We ran a collision-limit estimate on CCSD(T)//PBE0-D3(BJ) on the gas-phase reaction NiF → Ni + F (remark: not checked against measurements; a ground state's spin is unsure; a large T1 diagnostic; the program warned about an electronic state) and found that its upper bound on log10(k∞/s⁻¹) at 200 °C is -27.8, its upper bound on log10(k∞/s⁻¹) at 300 °C is -20.3 and its upper bound on log10(k∞/s⁻¹) at 400 °C is -15.0.
When the band of the O-H stretch of hydrogen-bonded OH bonded to two Al (the lower in wavenumber of 2 such; one mode per cell) at the reacting site after the step O-H* + O-MoF5* → (O)2MoF4* + HF (earlier: MoF6 binds at O-H and loses F as HF) on hydroxylated alpha-Al2O3 (0001) carrying 15.3 × 10¹⁴ bridging OH/cm² (slab model with a cell area of 1.4 nm²) is calculated with r²SCAN+rVV10 (remark: such values missed their lab check in r2SCAN+rVV10; the product may have lower forms; rough for a hydrogen-bonded group), the anharmonic frequency (Morse estimate) is 3371 cm^-1.
We ran r²SCAN+rVV10 on an unsupported (001) nanosheet comprising 6 cationic layers of orthorhombic Pca21-ZrO2 (polar axis c, in-plane lattice relaxed, with areas as cut, with 1 × (OH⁻ added on the positive face and H⁺ added on the negative face) per 27 Å² cell) (remark: not checked against measurements) and found that its bond length averaged over cation layer 1 counting inward from the face toward which the polarization points is 2.094 Å, its bond length averaged over cation layer 2 counting inward from the face toward which the polarization points is 2.150 Å, its bond length averaged over cation layer 3 counting inward from the face toward which the polarization points is 2.145 Å, its bond length averaged over cation layer 4 counting inward from the face toward which the polarization points is 2.146 Å, its bond length averaged over cation layer 5 counting inward from the face toward which the polarization points is 2.146 Å and its bond length averaged over cation layer 6 counting inward from the face toward which the polarization points is 2.108 Å.
When a carbon–indium defect pair (C_O–In_Hf) in monoclinic HfO2 (P2_1/c) (charge +3, at a 3-fold site of O, C1 symmetry, local vibrational mode: the 3rd highest of 3) is calculated with PBEsol at r²SCAN's lattice (remark: its lab check passed, but had no case like this; the structure may be metastable in r2SCAN), the mode frequency (harmonic) is 884 cm^-1.
When gaseous SnH2Ph (name: dihydrido(phenyl)tin) is calculated with ωB97M-V//ωB97X-D3(BJ) (remark: not checked against measurements), the vertical ionization energy is 7.52 eV, the adiabatic IE is 6.74 eV, the EA_v is 1.37 eV, the adiabatic electron affinity E_ea is 1.99 eV and the VDE of the anion is 2.49 eV.
We ran r²SCAN+rVV10 on the band of the Si-C stretch of CH2 bonded to C and Si (mixed with the skeletal bend at Si bonded to C, two Cl and O; symmetric Si-O stretch of O bonded to two Si; one mode per cell) at the reacting site after the step O-H* + Si(nPr)Cl3 → O-Si(nPr)Cl2* + HCl on alpha-cristobalite SiO2 (101) surface carrying 4.9 × 10¹⁴ single silanols/cm² (slab model with a cell area of 1.6 nm²) (remark: not checked against measurements; the product may have lower forms) and found that its absolute IR intensity A per cell (E-field perpendicular to the surface) is 0.4 km/mol.
We ran LAK + Landauer transport on Σ5 (310)[001] symmetric tilt grain boundary of Cu3Au-type Al3Sc with substitutional Cu on Sc sites (number of solute atoms per unit GB area = 1.89 nm⁻²) (remark: the same calculation in r2SCAN missed its lab check on pure metals' clean boundaries; may not be converged) and found that its impurity-induced excess boundary resistance (resistance × area) is 0.7 fΩ m², its RA product is 2.51 fΩ m², its average reflection probability R is 59.1 % and its conductance per area from the Landauer formula is 0.2357 ×10¹⁵ S/m².
We ran PBE0-D3(BJ) on r²SCAN+rVV10 geometries on the reaction Si-H + H2O → Si-OH + H2 of one molecule with one Si-H bond in amorphous Si44N62H26 (a model of SiN:H at 20 at.% H concentration) (a single 1.47 Å bond taken as typical, Si under attack has 1 Si–H and 3 Si–N bonds, leaving H is bonded to 1 Si) (remark: barely checked against measurements; the glass is a bond-switching model; probably about 0.2 eV too low, to judge by coupled cluster on molecules) and found that its ΔE‡ (relative to the separated gas molecule and glass) is 1.54 eV and its reaction barrier measured from the molecule's most stable state beside the bond is 2.31 eV.
When Si on P's site in zinc-blende InP (F-43m) (net spin 1 μB at charge 0 and 0 μB at charge -1) is calculated with hybrid DFT (HSE06) (remark: from an extrapolated curve; such barriers missed their lab check, and real ones can be far lower), the electron capture barrier from Marcus theory (initial charge state 0) is 1.86 eV, the height of the crossing point above the initial-state minimum in the configuration coordinate diagram, hole capture at q = -1 is 0.02 eV and the Marcus hole-capture barrier, q = -1 is 0.01 eV.
When gaseous Ta(N(CH3)2)5 is calculated with PBE0-D3(BJ), the μ is 0.73 D, the HOMO energy (E_HOMO) is -5.48 eV, the theoretical HOMO–LUMO energy gap is 5.19 eV, the ZPE is 1076.7 kJ/mol and the S° at 298 K is 671 J/(mol K).
We ran r²SCAN+rVV10 on a gain peak (mostly the N-H stretch of weakly hydrogen-bonded NH bonded to three Al) in the infrared difference spectrum (after less before, reacting groups only, field normal to the surface, 20 cm-1 line width) of the step N-H* + SiMe3(NMe2) → N-SiMe3* + HNMe2 on AlN(10-10) fully covered with Al–NH2 and N–H groups (one adsorbate per top-layer Al or N) (slab model with a cell area of 0.9 nm²) (remark: the product may have lower forms) and found that its harmonic normal-mode frequency is 3382 cm^-1.
When layered hexagonal (held flat) Zn0.67Mg0.33O with Na on 4.17% of the cation sites and compensating vacancies on 2.08% of the O sites (stress-free, one quasi-random Zn30Mg16Na2O47 cell) is calculated with DFT (PBEsol) (remark: not checked against measurements), the cell length a is 3.467 Å and the lattice constant c is 4.348 Å.